1. adsorbed MoCl5 on Si-terminated tetragonal MoSi2(112): optB88-vdW//rev-vdW-DF2 (remark: the same calculation in rev-vdW-DF2 missed its lab check on binding energies; some starts fell apart, so it may be short-lived) adsorption Gibbs free energy ΔG_ads(T, p) at T = 200 °C and p = 10 Pa, harmonic approximation -1.98 eV, adsorption Gibbs free energy ΔG_ads(T, p) at T = 300 °C and p = 10 Pa, harmonic approximation -1.69 eV, adsorption Gibbs free energy ΔG_ads(T, p) at T = 400 °C and p = 10 Pa, harmonic approximation -1.41 eV
2. zinc blende AlN co-doped with 4.17% Mg and 2.08% V on the cation sites, stress-free, one quasi-random Al45Mg2VN48 cell: HSE06 on r2SCAN+rVV10 geometries (remark: not checked against measurements) ΔE_VBM with respect to the wurtzite phase (aligned at anion sites) 0.62 eV, LUMO level relative to the wurtzite phase's LUMO, aligned at the anions -0.06 eV
3. low-density non-crystalline InGaZnO4 (mass density 5.24 g/cm³), O atom (bonded to 1 In and 2 Zn at 1.85 to 2.04 Å), defect-free, quenched sample 4: r2SCAN with semicore states (remark: such values missed their lab check; a learned potential made the glass) ¹⁷O NMR quadrupolar coupling parameter C_Q 4.37 MHz
4. gas-phase electron-impact dissociative ionization e + SbClBr → SbBr⁺ + Cl + 2e: r2SCAN-D4//ωB97X-D3(BJ) (remark: not checked against measurements) 0 K thermochemical limit for the reaction 11.54 eV
5. sublimation 1/2 Ga2(C3H7S)6(s) → GaC9H21S3(g) (C3H7S has SMILES CC(C)[S-]), molecular crystal, space group P-1, 1 formula unit per primitive cell, hypothetical packing copied from the Al analogue, an ordered model of a disordered crystal: r2SCAN+rVV10//rev-vdW-DF2 (remark: the same calculation in rev-vdW-DF2 missed its lab check on differences between like compounds) static sublimation energy without vibrational contributions 147.0 kJ/mol, Δ_subH at 298 K (approximated by static Δ_subE − 2RT) 142.0 kJ/mol
6. bixbyite In2O3 (Ia-3), Cu_In, S6-symmetric In site, charge +2, no free-carrier scattering, 1e20 defects/cm³: PBEsol (partly with r2SCAN force constants) + T-matrix and Boltzmann transport (remark: the same calculation in r2SCAN missed its lab check on dopants that give free carriers; the defect's scattering is probably a little low; sensitive to a small gap between the defect's levels) mean defect scattering rate of 0.5 THz phonons 0.070 ns⁻¹, mean defect scattering rate of 1 THz phonons 0.87 ns⁻¹, mean defect scattering rate of 1.5 THz phonons 3.2 ns⁻¹, mean defect scattering rate of 2 THz phonons 7.9 ns⁻¹, mean defect scattering rate of 3 THz phonons 45 ns⁻¹, mean defect scattering rate of 4 THz phonons 66 ns⁻¹
7. amorphous phase of In-Ga-Zn-O with 1:3:6 cation stoichiometry, Zn atom (bonded to 4 O; 2.96 Å from the defect) at interstitial H (charge -1; as a hydroxyl; nearest metals Ga at 2.4 Å, Zn at 2.6 Å, In at 2.7 Å, In at 2.7 Å and Zn at 3.0 Å): HSE06 on r2SCAN geometries (remark: such values missed their lab check; a learned potential made the glass; metals trap two of the electrons, and in HSE06 such forms are almost never as stable as charge +1) C_Q(⁶⁷Zn) -22.5 MHz
8. 4H-SiC (P63mc), As on Si's site next to C on Si's site, 4H polytype, charge +1, C1 symmetry, local vibrational mode: the 3rd highest of 6 found about its light atoms, mostly of atoms other than the defect's C, in a phonon gap: r2SCAN meta-GGA (remark: its lab check passed, but had no case like this; the defect has a further local mode, which wasn't calculated) ¹²C→¹³C isotope shift of the harmonic frequency for the defect's C atom -0.4 cm⁻¹
9. amorphous Si3N4 with 4.3 NH2 and 4.3 NH per nm², HfCl4 adsorbed on a full inhibitor layer of 2,2,6,6-tetramethyl-3,5-heptanedione (enol) (bound by Hthd + NH2* → C11H19O2* + NH3; 1.7 per nm²), 1.16 nm² cell, gas at 10 Pa: transition-state theory on optB88-vdW//r2SCAN+rVV10 (remark: not checked against measurements; one patch of a glass that a learned potential made; the slab has a lower form; with estimated vibrations) base-10 logarithm of the equilibrium fractional coverage of the intact adsorbate at 250 °C, without reactions -8.1
10. SrTiO3 (Pm-3m), cubic perovskite structure, in shear on (110) along [001], other stresses relaxed: r2SCAN meta-GGA (remark: in r2SCAN the structure is unstable, or nearly so, even before it's strained) true stress in shear at 1.4% strain 1.72 GPa, true stress in shear at 3.5% strain 4.29 GPa, true stress in shear at 7% strain 8.57 GPa, true stress in shear at 10.5% strain 12.8 GPa, true stress in shear at 14% strain 17.1 GPa, true stress in shear at 17.5% strain 21.3 GPa
11. Ti-doped polar orthorhombic ZrO2 (Pca2₁) with Ti on 6.25% of cation sites, (001) film at -1% biaxial strain, one quasi-random Zr30Ti2O64 cell: r2SCAN meta-GGA (remark: not checked against measurements) mean static relative permittivity at constant strain 27.6, static dielectric constant perpendicular to the film plane at constant strain 30.7, average high-frequency dielectric constant ε_∞ 5.15, ε_11^S (static, a = long axis) 22.9, κ along b (static, fixed strain) 29.3, polar-axis (c) static dielectric constant, strain-clamped 30.7
12. interstitial H in amorphous In-Ga-Zn oxide (In:Ga:Zn = 1:2:1), 171-atom sample no. 7: HSE06 hybrid DFT (remark: a learned potential made the glass; not checked against measurements; the RPA puts such levels lower in energy) (+1/-1) transition level below the conduction band minimum (most stable site for each charge state, hydride only for charge -1) -0.53 eV, E_C − ε(+1/-1) with each charge state at its lowest-energy site -0.52 eV